1. NiAu$_{5}$ in #10: optB86b-vdW calculated energy gap 0.00 eV
2. FePd$_{2}$PtNi$_{4}$ in #47, cell parameters taken from FeCo$_{2}$PtNi$_{4}$: HSE06 calculated energy gap 0.00 eV
3. BeCu$_{3}$S$_{4}$ in #215: AM05 calculated energy gap 0.00 eV
4. SnGeO$_{4}$ in #65, (100) biaxial strain, ε = -1.2%: mBEEF calculated energy gap 1.87 eV